Computed values

* thermal ALD of NbSi2 on Si-terminated NbSi2(10-12) from NbCl5, then SiH2Cl2, doses: 10 Pa for 2 s then 100 Pa for 10 s, with 5 s purges: a mean-field microkinetic model on RPBE//rev-vdW-DF2 (worse than guessing on published processes) (remark: this model missed its lab check; some by-products' volatility is assumed; saturation is unsure, as dense layers rebuild the surface; no growth of NbSi2; that may be false, as this functional puts deposition too far uphill; not yet steady) net Nb loading per cycle at T = 100 °C 0.00 atoms/nm², net Si loading per cycle at T = 100 °C -0.0089 atoms/nm²